Simulation summary

| crystal | case | theory | remark | result |
|---|---|---|---|---|
| non-crystalline SiO2 with 4.1 surface OH groups per square nanometer | reaction O-H* + HfCl4 → O-HfCl3* + HCl at a full inhibitor layer of acetic acid (bound by AcOH + OH* → C2H3O2* + H2O; 3.4 per nm²), supercell area 1.45 nm², p_gas = 10 Pa | transition-state theory on optB88-vdW//r2SCAN+rVV10 | not checked against measurements; one patch of a glass that a learned potential made; the slab has a lower form; with estimated vibrations | Arrhenius activation energy of the reaction from the adsorbed state at 250 °C 1.17 eV; log10(k/s⁻¹) from the adsorbed state at 250 °C 1.9; log10 of the reactive sticking probability at 250 °C -2.8 |
| hydroxylated monoclinic ZrO2(-111), with 4.5 bridging OH per nm² | reaction O-H* + MoCl5 → O-MoCl4* + HCl at a full inhibitor layer of aniline (bound by aniline + OH* → C6H6N* + H2O; 2.3 per nm²), less one molecule per cell,, 1.33 nm² cell, gas at 10 Pa | transition-state theory on optB88-vdW//r2SCAN+rVV10 | not checked against measurements; its electronic state is in doubt; with estimated vibrations | Arrhenius activation energy of the reaction from the adsorbed state at 400 °C 0.68 eV; log10(k/s⁻¹) from the adsorbed state at 400 °C 8.5; log10 of the reverse rate constant in s⁻¹ at 400 °C 5.3; log10 of the reactive sticking probability at 400 °C 0.0 |
| clean Ru(0001) | reaction IMe → C5H7N2* + H* (by C-H scission; IMe = 1,3-dimethylimidazol-2-ylidene), supercell area 1.01 nm², p_gas = 10 Pa | transition-state theory on optB88-vdW//r2SCAN+rVV10 | r2SCAN+rVV10 missed its lab check on sticking probabilities | Arrhenius activation energy of the reaction from the adsorbed state at 250 °C 0.53 eV; log10(k/s⁻¹) from the adsorbed state at 250 °C 9.2; log10 of the reverse rate constant in s⁻¹ at 250 °C 4.2; log10 of the reactive sticking probability at 250 °C 0.0 |
| non-crystalline HfO2 with 6.7 surface OH groups per square nanometer | reaction O-H* + HfCpCl3 → O-HfCl3* + CpH (HfCpCl3 = trichloro(cyclopentadienyl)hafnium), supercell area 1.19 nm², p_gas = 10 Pa | transition-state theory on HSE06-D3(BJ)//r2SCAN+rVV10 | r2SCAN+rVV10 missed its lab check on sticking probabilities; one patch of a glass that a learned potential made | Arrhenius activation energy of the reaction from the adsorbed state at 250 °C 1.09 eV; log10(k/s⁻¹) from the adsorbed state at 250 °C 2.9; log10 of the reverse rate constant in s⁻¹ at 250 °C 8.6; log10 of the reactive sticking probability at 250 °C 0.0 |
| non-crystalline TiO2 with 4.1 surface OH groups per square nanometer | reaction O-H* + MoO2Cl2 → O-MoO2Cl* + HCl at a full inhibitor layer of acetic acid (bound by AcOH + OH* → C2H3O2* + H2O; 4.1 per nm²), less one molecule per cell,, supercell area 1.46 nm², p_gas = 10 Pa | transition-state theory on r2SCAN+rVV10 | not checked against measurements; one patch of a glass that a learned potential made; with estimated vibrations | Arrhenius activation energy of the reaction from the adsorbed state at 400 °C 0.75 eV; base-10 logarithm of the Arrhenius A factor for reaction from the adsorbed precursor state in s⁻¹ at 400 °C 13.2; log10(k/s⁻¹) from the adsorbed state at 400 °C 7.6; log10 of the reverse rate constant in s⁻¹ at 400 °C 9.5; log10 of the reactive sticking probability at 400 °C -2.9 |
| bare Cu(111) | reaction Si(nBu)(OH)3 → C4H11O3Si* + H* (by O-H scission; Si(nBu)(OH)3 = butyltrihydroxysilane), 0.88 nm² cell, gas at 10 Pa | transition-state theory on r2SCAN+rVV10 | this method missed its lab check on sticking probabilities; crowded by its periodic images | Arrhenius activation energy of the reaction from the adsorbed state at 250 °C 0.74 eV; base-10 logarithm of the Arrhenius A factor for reaction from the adsorbed precursor state in s⁻¹ at 250 °C 12.4; log10(k/s⁻¹) from the adsorbed state at 250 °C 5.3; log10 of the reverse rate constant in s⁻¹ at 250 °C 1.4; log10 of the reactive sticking probability at 250 °C -2.6 |
| Si(100)-(2×1):H with one H per dimer atom | reaction Si-H* + HfCp2Cl2 → Si-Cl* + HfH(C5H5)2Cl (HfCp2Cl2 = dichlorobis(cyclopentadienyl)hafnium), supercell area 1.18 nm², p_gas = 10 Pa | transition-state theory on ωB97M-V//r2SCAN+rVV10 | r2SCAN+rVV10 missed its lab check on sticking probabilities | Arrhenius activation energy of the reaction from the adsorbed state at 250 °C 1.40 eV; log10(k/s⁻¹) from the adsorbed state at 250 °C -1.3; log10 of the reverse rate constant in s⁻¹ at 250 °C 6.6; log10 of the reactive sticking probability at 250 °C -12.8 |
| a-Si3N4 with 4.3 NH2/nm² and 4.3 NH/nm² | reaction N-H* + Hf(NMe2)4 → N-Hf(NMe2)3* + HNMe2 (Hf(NMe2)4 = tetrakis(dimethylamido)hafnium) at a full inhibitor layer of pivalic acid (bound by tBuCOOH + NH2* → C5H9O2* + NH3; 3.4 per nm²), less one molecule per cell,, supercell area 1.16 nm², p_gas = 10 Pa | transition-state theory on ωB97M-V//r2SCAN+rVV10 | not checked against measurements; its edge-sharing tetrahedra may be unusually reactive; one patch of a glass that a learned potential made; the slab has a lower form; with estimated vibrations | Arrhenius activation energy of the reaction from the adsorbed state at 250 °C 2.27 eV; log10(k/s⁻¹) from the adsorbed state at 250 °C -13.3; log10 of the reverse rate constant in s⁻¹ at 250 °C 7.1; log10 of the reactive sticking probability at 250 °C -25.4 |